Computed values

compound	symmetry	system	theory	remark	result
ordered Ba0.5Ca0.5Ta0.5Nb0.5O3	F-43m, No. 216	[001] axis strained uniaxially by +1%	HSE06	-	DOS near E_F (about ±0.2 eV) 0.225 states/eV per atom; E(ε) − E(0) 1.303 meV/atom; stress along the uniaxial loading direction (positive for tension) 3.036 GPa
HfCuGe	P6_3/mmc, No. 194	-	r2SCAN+rVV10	-	DOS near E_F (about ±0.2 eV) 0.316 states/eV per atom
ordered AuTe0.5S0.5	Cmc2_1, No. 36	-	vdW-DF-cx	-	DOS near E_F (about ±0.2 eV) 0.265 states/eV per atom
Ti2CoAl5	P4/mmm	at 3 GPa	TASK	doubtful: the run may have ended in a false, metastable or unconverged electronic or spin state	DOS near E_F (about ±0.2 eV) 0.427 states/eV per atom; spin polarisation of the electronic states near the Fermi level -33.99 %; maximum site-projected spin moment 1.331 μ_B
NbRhCo4	F-43m	spins parallel	LDA	-	DOS near E_F (about ±0.2 eV) 1.590 states/eV per atom; spin polarisation of the electronic states near the Fermi level -61.58 %; maximum site-projected spin moment 1.381 μ_B
Ag2TiN2	P-3m1, No. 164	-	WC	-	DOS near E_F (about ±0.2 eV) 0.246 states/eV per atom
Au7Cu	Fmmm, No. 69	-	HSE12s	-	DOS near E_F (about ±0.2 eV) 0.231 states/eV per atom
TiNi4Ag	F-43m, No. 216	external pressure of 10 GPa	PBEsol	-	DOS near E_F (about ±0.2 eV) 0.647 states/eV per atom